First-principles data

Task: estimate the r2SCAN+U+rVV10 result for Tutton salt Tl2Mn(SO4)2·6H2O.
Answer: mean atomic volume 10.8 Å³ per atom

Task: estimate the r2SCAN result for Zn4Ag2Ba3 [C2/m, no. 12].
Answer: formation energy -0.23 eV atom⁻¹

Q: What does r2SCAN+rVV10 give for ScBr4 [C2/m, no. 12]?
A: The Sc 3d electron count per atom (filled states) is 1.5, the Br 4p electron count per atom (filled states) is 5.3 and the centre of gravity of the occupied Br 4p states with respect to the top of the valence band is -1.92 eV.

Q: What does r2SCAN give for GaIn2La9 [P4/mmm, no. 123]?
A: The In 5p electron count per atom (filled states) is 2.1, the indium 5p band centre (filled states only, Fermi level at zero) is -1.20 eV, the Ga 4s electron count per atom (filled states) is 1.2, the gallium 4s band centre (filled states only, Fermi level at zero) is -5.63 eV, the Ga 4p electron count per atom (filled states) is 2.1 and the gallium 4p band centre (filled states only, Fermi level at zero) is -1.18 eV.

Q: What does r2SCAN+rVV10 give for Ag2PS5 [Cm]?
A: The elastic tensor component C11 is 18.0 GPa, the elastic tensor component C12 is 8.1 GPa, the elastic tensor component C13 is 12.7 GPa, the elastic tensor component C22 is 93.6 GPa, the elastic tensor component C23 is 33.4 GPa and the elastic tensor component C33 is 56.9 GPa.

Task: estimate the r2SCAN+rVV10 result for AgK2Sb [Cmcm, no. 63].
Answer: formation energy -0.48 eV atom⁻¹

Task: estimate the r2SCAN result for In6ZnK [P4/mmm, no. 123].
Answer: imaginary part of the interband dielectric function at 3 eV 13 and imaginary part of the interband dielectric function at 5 eV 2.6

Q: What does r2SCAN+rVV10 give for C15H17FN2O2 [P-1, no. 2]?
A: The E_above_hull is 220 meV per atom, the E_coh is 4.84 eV atom⁻¹ and the mass per unit volume is 1.41 g/cm3.

Task: estimate the r2SCAN result for AgPdCa2 [P4/mmm, no. 123].
Answer: mean Bader basin volume V_Bader of Ca 14.3 Å^3, mean Bader basin volume V_Bader of Pd 31.6 Å^3 and mean Bader basin volume V_Bader of Ag 32.8 Å^3

Q: What does r2SCAN give for Zn6PtNiSr2 [Fm-3m, no. 225]?
A: The Sr 4d PDOS at EF (states/eV/Sr atom) is 0.62, the Ni 3d PDOS at EF (states/eV/Ni atom) is 0.31, the Pt 5d PDOS at EF (states/eV/Pt atom) is 0.20 and the Zn 3d PDOS at EF (states/eV/Zn atom) is 0.003.

Task: estimate the r2SCAN+rVV10 result for Ba4P [Fdd2, no. 43].
Answer: volume magnetization μ0M 0.040 T and spin polarization at the Fermi level -22 %

Task: estimate the r2SCAN result for RhNi2Si2 [C2/m, no. 12].
Answer: mean Bader effective charge QB of Ni -0.33 e, mean Bader effective charge QB of Rh -0.62 e and mean Bader effective charge QB of Si 0.64 e

Q: What does r2SCAN give for Tl18ZnNa14K6 [Pm-3, no. 200]?
A: The mean Bader effective charge QB of K is 0.71 e, the mean Bader effective charge QB of Na is 0.76 e, the mean Bader effective charge QB of Zn is 0.06 e and the mean Bader effective charge QB of Tl is -0.83 e.

Task: estimate the r2SCAN result for Rh4Y3La [R-3m, no. 166].
Answer: abs. cross section per particle volume (small sphere in water, 400–700 nm) 20 μm²/μm³ and abs. cross section per particle volume (small sphere in water, 700–1350 nm) 6.5 μm²/μm³

Task: estimate the r2SCAN+rVV10 result for SnRhTe4 [C2/m, no. 12].
Answer: Rh–Te nearest-neighbor distance 2.66 Å and Sn–Te nearest-neighbor distance 2.91 Å

Task: estimate the r2SCAN result for D022 Al3Hf.
Answer: nearest-neighbour Al–Al distance 2.77 Å and Hf–Al nearest-neighbor distance 2.77 Å